Simulation summary

When the Pt(111)/w-Al₀.₆₇Sc₀.₃₃N(0001)/Pt(111) capacitor in short circuit (16 cation planes thick, ordered alloy with zigzag chains of the rarer cation, fcc Pt strained to fit the film, abrupt single-domain model, at the interface that the polarization points toward) is calculated with r²SCAN+rVV10 (remark: not checked against measurements), the areal density of contacts from the film's Al to the electrode's Pt is 7.2 per nm², the shortest length of contacts from the film's Al to the electrode's Pt is 2.52 Å, the mean length of contacts from the film's Al to the electrode's Pt is 2.54 Å, the areal density of contacts from the film's Sc to the electrode's Pt is 14.5 per nm², the shortest length of contacts from the film's Sc to the electrode's Pt is 2.70 Å and the mean length of contacts from the film's Sc to the electrode's Pt is 3.13 Å.